Formula, Space group, System, Functional, Remark, Result
La2BiO2, I4/mmm, r2SCAN structure, HSE06, -, areal ballistic conductance for transport normal to the (001) plane 0.00800 ×10¹⁵ S/m²; areal ballistic conductance for transport normal to the (100) plane 0.282 ×10¹⁵ S/m²; areal ballistic conductance for transport normal to the (110) plane 0.363 ×10¹⁵ S/m²; areal ballistic conductance for transport normal to the (101) plane 0.271 ×10¹⁵ S/m²; areal ballistic conductance for transport normal to the (111) plane 0.356 ×10¹⁵ S/m²
BaSn, Cmcm, "relaxed using the r2SCAN functional, c the shortest axis and b the longest", HSE06, -, areal ballistic conductance for transport normal to the (001) plane 0.114 ×10¹⁵ S/m²; areal ballistic conductance for transport normal to the (100) plane 0.0829 ×10¹⁵ S/m²; areal ballistic conductance for transport normal to the (010) plane 0.0402 ×10¹⁵ S/m²; areal ballistic conductance for transport normal to the (110) plane 0.0797 ×10¹⁵ S/m²; areal ballistic conductance for transport normal to the (101) plane 0.104 ×10¹⁵ S/m²; areal ballistic conductance for transport normal to the (011) plane 0.108 ×10¹⁵ S/m²
SrNiGe, Pnma, "r2SCAN-relaxed structure, b < a < c", LAK, -, areal ballistic conductance for transport normal to the (001) plane 0.284 ×10¹⁵ S/m²; areal ballistic conductance for transport normal to the (100) plane 0.186 ×10¹⁵ S/m²; areal ballistic conductance for transport normal to the (010) plane 0.308 ×10¹⁵ S/m²; areal ballistic conductance for transport normal to the (110) plane 0.291 ×10¹⁵ S/m²; areal ballistic conductance for transport normal to the (101) plane 0.191 ×10¹⁵ S/m²; areal ballistic conductance for transport normal to the (011) plane 0.332 ×10¹⁵ S/m²
CaPtIn2, Cmcm, "r²SCAN geometry, a < c < b setting", HSE06, -, areal ballistic conductance for transport normal to the (111) plane 0.497 ×10¹⁵ S/m²
SrPdIn, Pnma, "r2SCAN structure, axes b < a < c", r²SCAN, -, areal ballistic conductance for transport normal to the (111) plane 0.458 ×10¹⁵ S/m²
La4CoCd, F-43m, r2SCAN structure, r²SCAN, -, areal ballistic conductance for transport normal to the (001) plane 0.170 ×10¹⁵ S/m²; areal ballistic conductance for transport normal to the (110) plane 0.168 ×10¹⁵ S/m²; areal ballistic conductance for transport normal to the (111) plane 0.170 ×10¹⁵ S/m²
YCo2Si2, I4/mmm, -, TASK, not checked against measurements, areal ballistic conductance for transport normal to the (001) plane 0.596 ×10¹⁵ S/m²; areal ballistic conductance for transport normal to the (100) plane 0.455 ×10¹⁵ S/m²; areal ballistic conductance for transport normal to the (110) plane 0.448 ×10¹⁵ S/m²; areal ballistic conductance for transport normal to the (101) plane 0.485 ×10¹⁵ S/m²; areal ballistic conductance for transport normal to the (111) plane 0.471 ×10¹⁵ S/m²; orientation-averaged ballistic conductance per unit area 0.516 ×10¹⁵ S/m²
CaAuCd, Pnma, "r2SCAN-relaxed structure, b < a < c", HSE06, -, areal ballistic conductance for transport normal to the (001) plane 0.438 ×10¹⁵ S/m²; areal ballistic conductance for transport normal to the (100) plane 0.408 ×10¹⁵ S/m²; areal ballistic conductance for transport normal to the (010) plane 0.466 ×10¹⁵ S/m²; areal ballistic conductance for transport normal to the (110) plane 0.491 ×10¹⁵ S/m²; areal ballistic conductance for transport normal to the (101) plane 0.428 ×10¹⁵ S/m²; areal ballistic conductance for transport normal to the (011) plane 0.491 ×10¹⁵ S/m²
BaSi2, P6/mmm, r2SCAN structure, r²SCAN, the lattice has imaginary phonons at 295 K in one or more functionals, areal ballistic conductance for transport normal to the (0001) plane 0.324 ×10¹⁵ S/m²; areal ballistic conductance for transport normal to the (10-10) plane 0.719 ×10¹⁵ S/m²; areal ballistic conductance for transport normal to the (11-20) plane 0.722 ×10¹⁵ S/m²; areal ballistic conductance for transport normal to the (10-11) plane 0.622 ×10¹⁵ S/m²
Ba4Bi3, I-43d, r2SCAN structure, r²SCAN, "without dispersion, so weakly bound layers or chains may lie too far apart", areal ballistic conductance for transport normal to the (001) plane 0.171 ×10¹⁵ S/m²; areal ballistic conductance for transport normal to the (110) plane 0.166 ×10¹⁵ S/m²; areal ballistic conductance for transport normal to the (111) plane 0.166 ×10¹⁵ S/m²
BaMg4Si3, P4/mmm, r2SCAN-relaxed structure, HSE06, "its Fermi surface is small, so slight doping could change this greatly", areal ballistic conductance for transport normal to the (001) plane 0.0345 ×10¹⁵ S/m²; areal ballistic conductance for transport normal to the (100) plane 0.0498 ×10¹⁵ S/m²; areal ballistic conductance for transport normal to the (110) plane 0.0529 ×10¹⁵ S/m²; areal ballistic conductance for transport normal to the (101) plane 0.0495 ×10¹⁵ S/m²; areal ballistic conductance for transport normal to the (111) plane 0.0514 ×10¹⁵ S/m²
Y2RhSi3, P63/mmc, r2SCAN-relaxed structure, PBEsol, -, areal ballistic conductance for transport normal to the (0001) plane 0.255 ×10¹⁵ S/m²; areal ballistic conductance for transport normal to the (10-10) plane 0.232 ×10¹⁵ S/m²; areal ballistic conductance for transport normal to the (11-20) plane 0.230 ×10¹⁵ S/m²; areal ballistic conductance for transport normal to the (10-11) plane 0.250 ×10¹⁵ S/m²
CaIrIn4, Pmma, "r2SCAN structure, axes b < c < a", r²SCAN + SOC, -, areal ballistic conductance for transport normal to the (001) plane 0.201 ×10¹⁵ S/m²; areal ballistic conductance for transport normal to the (100) plane 0.177 ×10¹⁵ S/m²; areal ballistic conductance for transport normal to the (010) plane 0.304 ×10¹⁵ S/m²; areal ballistic conductance for transport normal to the (110) plane 0.286 ×10¹⁵ S/m²; areal ballistic conductance for transport normal to the (101) plane 0.198 ×10¹⁵ S/m²; areal ballistic conductance for transport normal to the (011) plane 0.287 ×10¹⁵ S/m²
ScRhSi2, Pnma, "r2SCAN-relaxed structure, b < a < c", r²SCAN, -, areal ballistic conductance for transport normal to the (001) plane 0.0936 ×10¹⁵ S/m²; areal ballistic conductance for transport normal to the (100) plane 0.184 ×10¹⁵ S/m²; areal ballistic conductance for transport normal to the (010) plane 0.269 ×10¹⁵ S/m²; areal ballistic conductance for transport normal to the (110) plane 0.255 ×10¹⁵ S/m²; areal ballistic conductance for transport normal to the (101) plane 0.165 ×10¹⁵ S/m²; areal ballistic conductance for transport normal to the (011) plane 0.250 ×10¹⁵ S/m²
CsCl-type PdIn, -, -, RPBE, not checked against measurements, areal ballistic conductance for transport normal to the (001) plane 0.820 ×10¹⁵ S/m²; areal ballistic conductance for transport normal to the (110) plane 0.813 ×10¹⁵ S/m²; areal ballistic conductance for transport normal to the (111) plane 0.838 ×10¹⁵ S/m²; orientation-averaged ballistic conductance per unit area 0.820 ×10¹⁵ S/m²
1T-Nb2CS2, -, r2SCAN-relaxed structure, r²SCAN, "without dispersion, so weakly bound layers or chains may lie too far apart", areal ballistic conductance for transport normal to the (0001) plane 0.0819 ×10¹⁵ S/m²; areal ballistic conductance for transport normal to the (10-10) plane 0.469 ×10¹⁵ S/m²; areal ballistic conductance for transport normal to the (11-20) plane 0.478 ×10¹⁵ S/m²; areal ballistic conductance for transport normal to the (10-11) plane 0.449 ×10¹⁵ S/m²
thiospinel CuIr2S4, Fd-3m, r2SCAN-relaxed structure, PBEsol, -, areal ballistic conductance for transport normal to the (001) plane 0.300 ×10¹⁵ S/m²; areal ballistic conductance for transport normal to the (110) plane 0.310 ×10¹⁵ S/m²; areal ballistic conductance for transport normal to the (111) plane 0.299 ×10¹⁵ S/m²
ZrPdSi, Pnma, "r2SCAN structure, axes b < a < c", LAK, "its Fermi surface is small, so slight doping could change this greatly", areal ballistic conductance for transport normal to the (111) plane 0.0540 ×10¹⁵ S/m²
Pd3Pb2As, Cmc21, "structure relaxed with r2SCAN, axes chosen so that a > b > c", PBEsol, -, areal ballistic conductance for transport normal to the (111) plane 0.321 ×10¹⁵ S/m²
Li4La3Ge4, Immm, "structure optimized with r2SCAN, axes chosen so that c > b > a", r²SCAN, -, areal ballistic conductance for transport normal to the (111) plane 0.245 ×10¹⁵ S/m²
HfSb2, P4/nmm, r2SCAN structure, PBEsol, -, areal ballistic conductance for transport normal to the (001) plane 0.217 ×10¹⁵ S/m²; areal ballistic conductance for transport normal to the (100) plane 0.494 ×10¹⁵ S/m²; areal ballistic conductance for transport normal to the (110) plane 0.452 ×10¹⁵ S/m²; areal ballistic conductance for transport normal to the (101) plane 0.456 ×10¹⁵ S/m²; areal ballistic conductance for transport normal to the (111) plane 0.438 ×10¹⁵ S/m²
tantalum nickel selenide, Cmcm, "structure optimized with r2SCAN, axes chosen so that c > b > a", r²SCAN + SOC, "without dispersion, so weakly bound layers or chains may lie too far apart", areal ballistic conductance for transport normal to the (111) plane 0.103 ×10¹⁵ S/m²
nickel monosilicide, Pmmn, with b the longer of the a and b axes, PBEsol, not checked against measurements, areal ballistic conductance for transport normal to the (111) plane 0.562 ×10¹⁵ S/m²; orientation-averaged ballistic conductance per unit area 0.575 ×10¹⁵ S/m²
ScNiB4, Pbam, "r2SCAN structure, axes c < a < b", r²SCAN, -, areal ballistic conductance for transport normal to the (001) plane 0.580 ×10¹⁵ S/m²; areal ballistic conductance for transport normal to the (100) plane 0.426 ×10¹⁵ S/m²; areal ballistic conductance for transport normal to the (010) plane 0.303 ×10¹⁵ S/m²; areal ballistic conductance for transport normal to the (110) plane 0.397 ×10¹⁵ S/m²; areal ballistic conductance for transport normal to the (101) plane 0.549 ×10¹⁵ S/m²; areal ballistic conductance for transport normal to the (011) plane 0.568 ×10¹⁵ S/m²